Calculated properties

[r²SCAN] Ba2Sr8Mg (C2/m): E_f = 0.02 eV atom⁻¹
[r²SCAN] Ni3 Rh7 (C2/m, #12): E_f = 0.03 eV atom⁻¹